First-principles data

| compound | symmetry | case | method | DOS within ~0.4 eV of E_F [states/eV per atom] |
|---|---|---|---|---|
| Ti₂TaNbC₄ | I4/mmm, #139 | neutral Ti vacancy, 32-atom supercell | hybrid DFT (HSE06) | 0.200 |
| HfW2MoSi8 | Fmmm | - | r2SCAN+SOC | 0.269 |
| SrRh₄P₃ | P4/mmm, #123 | S-for-P substitution (4-fold site), 1 of 12 replaced | r2SCAN+SOC | 0.366 |
| HfZrSe₂Te₂ | P3̄m1, #164 | Bi-for-Se substitution (next to 3 Hf), 1 of 16 replaced | HSE06+D3(BJ) | 0.139 |
| Ca₄AlSn₃ | I4/mcm, #140 | - | hybrid DFT (HSE06) | 0.186 |
| Au₇Ag₅ | C2/m, #12 | Pb-for-Ag substitution (next to 5 Ag and 7 Au), 1 of 15 replaced | DFT (PBEsol) | 0.275 |
| AgGaAl₅ | P4/mmm, #123 | neutral Ag vacancy, 28-atom supercell | hybrid DFT (HSE06) | 0.357 |
| NbW2SnS8 | P3m1 | Bi substituting for W (site 2 of 2), 1 in 6 | rev-vdW-DF2 | 0.338 |